First-principles data

Task: estimate the r²SCAN result for tetragonal AlZn3Pt4La2 (P-4m2).
Answer: resistivity times mean free path along worst axis 23.2 ×10⁻¹⁶ Ω m²

Q: What does r²SCAN give for rhombohedral Pd3Ca2Ge (R-3m)?
A: The permittivity at 633 nm (ε1) is -9.2 and the permittivity at 633 nm (ε2) is 15.

Q: What does r2SCAN+rVV10 give for La6IrBr11 (C2/m)?
A: The energy above hull is 0.0 meV/atom, the cohesive energy is 4.79 eV/atom, the density is 5.59 g/cm³ and the formation energy with spin-orbit coupling is -2.048 eV/atom.

Task: estimate the r²SCAN result for tetragonal Pd5ScY4 (P4/mmm).
Answer: unscreened plasma energy of free electrons 5.85 eV, least unscreened plasma energy over polarisations 5.30 eV, lowest plasmon 11.10 eV, plasmonic quality −ε1/ε2 at 633 nm 0.88, sunlight absorbed by an opaque piece 39 % and daylight through a 10 nm film 51 %

Q: What does r2SCAN+rVV10 give for SrAs2S4 (Cc)?
A: The distance to the next valence band is 0.13 eV.

Task: estimate the r²SCAN result for Ca4Rh2Ag (I4/mmm).
Answer: reflectance (450 nm) 46 %, reflectance (550 nm) 54 %, reflectance (633 nm) 57 % and reflectance (650 nm) 58 %

Q: What does r2SCAN+rVV10 give for triclinic C18H17FO4 (P-1)?
A: The formation energy is -0.23 eV per atom.

Task: estimate the r2SCAN+rVV10 result for monoclinic NaK2Rb3I6 (C2/m).
Answer: electrons per atom (filled shells, Rb 4p) 6.0, band centre from the valence band top (filled shells, Rb 4p) -9.47 eV, electrons per atom (filled shells, K 3p) 6.0, band centre from the valence band top (filled shells, K 3p) -12.23 eV, electrons per atom (filled shells, I 5p) 5.7 and band centre from the valence band top (filled shells, I 5p) -0.57 eV